Calculated properties

Crystal	Case	Method	Remark	Al segregation energy ΔE_seg (mid-film reference, negative when energetically preferred) [eV per Al]
unsupported (111) nanosheet comprising 6 cationic layers of orthorhombic Pca21-ZrO2	polar axis c, with 1 × (OH⁻ added on the positive face and H⁺ added on the negative face), doped with 1 Al for Zr and 1 interstitial H per 46 Å² cell, dopants in the outermost cation layer at the polarization's positive face	r2SCAN+rVV10	this method missed its lab check	-1.231